Calculated properties

PBEsol run on orthorhombic FeCoNi (space group Imm2, no. 44), (010) facet, 5.3 Å slab finished: work function = 4.76 eV
RPBE run on orthorhombic ZrNiGe₂ (space group Pmn2₁, no. 31) (remark: doubtful: it includes the strain energy of another functional's geometry) finished: formation energy = -0.39 eV/atom
r2SCAN run on cubic CsRbPtI₆ (space group F4̄3m, no. 216) finished: volume = 42.0 Å³/atom
r2SCAN+D3(BJ) run on hexagonal GaS (gallium(II) sulfide) (space group P6̄m2, no. 187), freestanding sheet, 4-layer slab finished: mean distance to the nearest neighbour = 2.326 Å, height between the outermost atoms = 27.84 Å, mean spacing of the layers = 7.754 Å
PBE run on Cu5Al (space group P2/m) finished: lattice constant a = 4.404 Å, lattice constant b = 2.667 Å, lattice constant c = 6.306 Å, density = 7.734 g/cm³, mean distance to the nearest neighbour = 2.562 Å, β of the conventional cell = 92.06 °
PBE+D3(BJ) run on rhombohedral Bi₂Te₃ (bismuth telluride) (space group R3̄m, no. 166), freestanding sheet, 1 monolayer finished: electron affinity = 4.29 eV [measured: Bi2Te3 (R-3m): electron affinity = 5.2 eV]
r2SCAN run on rhombohedral B₂NP (space group R3m, no. 160), Si incorporated on the P sublattice, substituted fraction x = 1/7 finished: substitution energy = 2.07 eV
LDA run on monoclinic SiGe (space group C2/c, no. 15) (remark: doubtful: it includes the strain energy of another functional's geometry) finished: formation energy = 0.01 eV/atom
PBEsol run on PdNi (space group R-3m), (11-20) surface, 4.0 Å film finished: magnetic moment = 0.60 μB/atom
PBE+D3 run on monoclinic Ge₃SiO₈ (space group C2, no. 5), neutral O vacancy (site 3 of 4), 24-site supercell finished: calculated widest gap near the Fermi level = 4.036 eV, calculated gap between filled and empty levels = 4.036 eV
PBE run on monoclinic In₆P₅As (space group Cm, no. 8), (010) facet, 6.3 Å slab (remark: doubtful: it includes the strain energy of another functional's geometry) finished: surface energy = 0.62 J/m2
PBE run on trigonal Al₂NP (space group P3m1, no. 156), Ge incorporated on the Al sublattice (3-fold site), substituted fraction x = 1/18 finished: substitution energy = 2.16 eV
optB88-vdW run on rhombohedral BaAg₂Ga (space group R3̄m, no. 166), (112̄0) facet, 4.6 Å slab finished: density of states within about 0.2 eV of the Fermi level = 0.781 states/eV per atom
HSE06@PBE run on trigonal InGa₃Se₄ (space group P3m1, no. 156), neutral In-on-Ga antisite (site 1 of 3), 32-site supercell finished: calculated widest gap near the Fermi level = 1.256 eV, calculated gap between filled and empty levels = 1.256 eV
PET-OMAD-S (machine-learned potential) run on orthorhombic AgHgTeI (space group Pmma, no. 51) finished: volume = 33.9 Å³/atom
PBEsol run on CrF2 (space group P21/c), O substituting for F, under -1.2% of biaxial strain in the (100) plane, 12.5% O finished: lattice constant a = 3.323 Å, lattice constant b = 4.617 Å, lattice constant c = 5.446 Å, mean distance from the doped site to its 2 nearest neighbours = 1.902 Å, change in volume per atom = -7.890 %
PBE run on L1₀-ordered AuAg, (110) facet, 6.2 Å slab finished: mean distance to the nearest neighbour = 2.903 Å, distance between the film's outermost nuclei = 4.160 Å
PBE run on cubic Ba₂YTaO₆ (barium yttrium tantalate) (space group Fm3̄m, no. 225), (110) facet, 6.0 Å slab finished: ionization potential = 4.98 eV
MACE-MPA-0 (machine-learned potential) run on cubic Li₂PdAl (space group F4̄3m, no. 216), Zn incorporated on the Al sublattice, substituted fraction x = 1/8 finished: substitution energy = 0.39 eV
HSE06 run on monoclinic SnWO₅ (space group Cm, no. 8) finished: calculated widest gap near the Fermi level = 3.632 eV, calculated gap between filled and empty levels = 3.632 eV
PBEsol run on L12 PdCu3 (space group Pm-3m), Pt substituting for Pd, 1 in 8 (remark: doubtful: it includes the strain energy of another functional's geometry) finished: substitution energy = -0.14 eV
PBEsol run on tetragonal TiVMnFe (space group P4mm, no. 99), (110) facet, 6.1 Å slab (remark: doubtful) finished: density of states within about 0.2 eV of the Fermi level = 1.215 states/eV per atom
PBE run on monoclinic La₂Y₃LuO₉ (space group Cm, no. 8), neutral Lu-on-Y antisite (site 3 of 3), 30-site supercell finished: mean outward shift of the defect site's first shell of neighbours = -0.025 Å, largest shift of a host atom = 0.054 Å
PBE run on orthorhombic Ta₂O₅ (tantala) (space group Cmmm, no. 65), As incorporated on the O sublattice (site 3 of 3), substituted fraction x = 1/20 finished: substitution energy = 6.59 eV